Compound, Symmetry, System, Functional, Result
Y7Pt2Se2, Imm2, -, r²SCAN, calculated band gap 0.00 eV
Ni12Pt2Si7, P-6, -, r²SCAN, real part of the dielectric function at 633 nm 1.0; imaginary part of the dielectric function at 633 nm 20
GeSiSe3, C2/m, -, r2SCAN+rVV10, average electron effective mass 0.37 m_0
orthorhombic RaSiN2, Cmce, -, HSE06, calculated lowest direct bandgap 3.91 eV; calculated band gap with SOC 3.82 eV; calculated smallest same-k valence-to-conduction gap with SOC 3.92 eV
rhombohedral Sr6CdSnB6O18, R-3, -, r²SCAN, electron occupation of the 4d subshell per cadmium atom 9.9; centroid of the occupied Cd 4d PDOS (E_VBM = 0) -5.97 eV; electron occupation of the 5s subshell per tin atom 0.6; centroid of the occupied Sn 5s PDOS (E_VBM = 0) -7.67 eV; electron occupation of the 5p subshell per tin atom 1.0; centroid of the occupied Sn 5p PDOS (E_VBM = 0) -5.19 eV
rhombohedral RuZnMg2O6, R3, -, r²SCAN, B/G 2.84; longitudinal sound velocity 6.51 km/s; transverse elastic wave velocity v_t 3.19 km/s; average elastic wave velocity v_m 3.58 km/s; Θ_D 489 K; minimum lattice thermal conductivity κ_min 1.5 W/mK
Rb2TaTe3, P-1, -, r2SCAN+rVV10, electron occupation of the 5p subshell per tellurium atom 4.7; centroid of the occupied Te 5p PDOS (E_VBM = 0) -2.14 eV
tetragonal SnSrS2F, P4/nmm, -, r²SCAN, DOS(E_F) (with SOC) 0.18 per eV per atom
orthorhombic Pb2OClF, Cmme, -, r²SCAN, main component V_zz of the EFG tensor at Pb -38.7 ×10²¹ V/m²; quadrupole asymmetry parameter for lead 0.78; main component V_zz of the EFG tensor at O 0.72 ×10²¹ V/m²; quadrupole asymmetry parameter for oxygen 0.47; modulus of the oxygen nuclear quadrupole coupling e²Qq/h 0.444 MHz; maximum oxygen nuclear quadrupole resonance (NQR) frequency 0.128 MHz
monoclinic RbVF4·2H2O, C2/c, -, r2SCAN+U, band gap pressure coefficient -22.7 meV/GPa; calculated change in band gap per unit volumetric strain 0.52 eV; calculated logarithmic volume derivative of the minimum direct bandgap 0.48 eV; log-log slope of magnetic moment versus volume 0.01; bulk modulus under hydrostatic loading 23.1 GPa
trigonal HfYSbO6, P-31c, recoil-free γ-ray resonance absorption by antimony-121, r²SCAN, Sb isomer shift δ (vs. InSb) 8.34 mm/s; nuclear quadrupole coupling constant of antimony -1.19 mm/s; main component V_zz of the EFG tensor at Sb 2.71 ×10²¹ V/m²; quadrupole asymmetry parameter for antimony 0.00
tetragonal BiGa2P, I-42d, -, r2SCAN+rVV10, energy separation between the two highest valence bands 0.09 eV